Computed values

Mg₃SSeTe (100) surface (Imm2, no. 44), 6.4 Å slab by PBEsol -> ionisation energy 5.44 eV